{"compound": "Cu2CdSiSeS3", "space_group": "Cm, #8", "method": "r2SCAN", "largest linear electro-optic coefficient [pm/V]": 2.55, "maximum n³r [pm/V]": 50.5, "highest n³r normalized by the relative permittivity in the field direction [pm/V]": 5.05}